Simulation summary

BaDy2CoO5 [Pnma] by r2SCAN+U => electron effective mass along the c axis 4.3 m_0, effective electron mass in the b direction 5.1 m_0, electron effective mass along the a axis 6.3 m_0
NaFeNbSe3 [P21/m] by r2SCAN meta-GGA => effective electron mass in the b direction 0.25 m_0, me* at 2° from the (100) plane normal 3.9 m_0, electron effective mass in a direction tilted 2 degrees from the c axis 14 m_0
FrCuO2 [Cmcm] by r2SCAN meta-GGA => electron effective mass along the c axis 0.82 m_0, electron effective mass along the a axis 8.2 m_0, effective electron mass in the b direction 33 m_0
AmTeO5 [P-1] by r2SCAN meta-GGA => electron effective mass at 16° from the a axis 15 m_0, electron effective mass me* at 20° to [1−10] 35 m_0